Calculated properties

crystal & symmetry & case & method & remark & result & experimental value \\
\hline
Mn2FeAs & F-43m & neutral Mn vacancy (next to 4 As and 4 Mn), 32-atom cell & DFT (r2SCAN) & doubtful: the cells may be in different spin or electronic states, so their differences needn't come from the stated change & density of states within about 0.4 eV of the Fermi level 0.592 states/eV per atom; spin polarisation near the Fermi level -15.79 %; net spin moment of the cell 60.86 μB; largest spin moment on one atom 3.514 μB & - \\
VRu4Si3 & P4/mmm & - & PBEsol+DMFT & - & computed band gap 0.0 eV & - \\
intermetallic Ir4CuAl5 & P4/mmm, #123 & (110) facet, 6.3 Å film & hybrid DFT (HSE06) & - & density of states within about 0.2 eV of the Fermi level 0.368 states/eV per atom & - \\
ZrMo2O8 & P-3m1 & Au substituting for Mo, 16.7% Au & DFT (LDA) & - & net spin moment of the cell 1 μB; largest spin moment on one atom 0.267 μB & - \\
2H-NbSe2 & P63/mmc & W substituting for Nb, 1 in 8 & GFN1-xTB (tight binding) & - & density of states within about 0.4 eV of the Fermi level 1.023 states/eV per atom & - \\
intermetallic Co2NiAl4 & R3m, #160 & - & SevenNet-l3i5 (machine-learned potential) & - & shear modulus (Hill average) 43.19 GPa; Young's modulus (Hill average) 117.8 GPa; elastic constant C11 191.9 GPa; elastic constant C12 118.9 GPa; elastic constant C13 106.8 GPa; elastic constant C33 261.1 GPa & - \\
SnHgCu2Se3S & Cm, #8 & - & DFT (r2SCAN) & - & mean distance from Se to its 4 nearest neighbours 2.531 Å; mean distance from S to its 4 nearest neighbours 2.406 Å & - \\
CsCo3O6 & C2/m & neutral O vacancy (site 1 of 2), 30-atom cell, from the pure elements & DFT (r2SCAN) & - & formation energy 2.7 eV & - \\
CuGeP2 & I-42d & (110) surface, 7.5 Å film & optB88-vdW & doubtful: it includes the strain energy of another functional's geometry & surface energy 1.0 J/m² & - \\
intermetallic TiV13Co2 & Imma, #74 & middle pair & hybrid DFT (HSE06) & doubtful: it includes the strain energy of another functional's geometry & interaction energy of the pair (negative for attraction) -0.328 eV & - \\
SnSi6 & C2/m & neutral Si vacancy (site 2 of 6), 42-atom cell & DFT (LDA) & doubtful & net spin moment of the cell 0.348 μB; largest spin moment on one atom 0.048 μB & - \\
stannite ZnCu2SiS4 & - & gallium incorporated on the zinc sublattice, 1 in 4 & DD-RSH-CAM & - & computed widest gap near the Fermi level 1.400 eV; computed gap between filled and empty levels 0.000 eV & undoped ZnCu2SiS4 (α): band gap 3.0 eV (approximate value) \\